{"formula": "(10-10)-oriented LaCl3 surface", "case": "reaction La(THF)* + 3 Cl* → La vacancy + LaCl3(THF)(g) at a top La atom (originally bonded to 8 Cl), surface area of 1.96 nm² per cell", "xc": "ωB97M-V//r2SCAN+rVV10", "remark": "not checked against measurements", "E_des of the etch product [eV]": 5.40}
{"formula": "CoCl2(10-14) with one added CoCl2 unit", "case": "reaction Co* + 2 Cl* → CoCl2(g) at the added Co atom (originally bonded to 4 Cl), surface area of 1.49 nm² per cell", "xc": "rev-vdW-DF2//r2SCAN+rVV10", "remark": "not checked against measurements", "E_des of the etch product [eV]": 1.27}